r2SCAN with semicore states predicts that an In atom (bonded to 6 O at 2.04 to 2.44 Å) in amorphous InGaZnO4 (defect-free, quenched sample 7) (remark: such values missed their lab check, which had only other elements; a learned potential made the glass) has a ¹¹⁵In quadrupolar coupling constant C_Q of 221 MHz.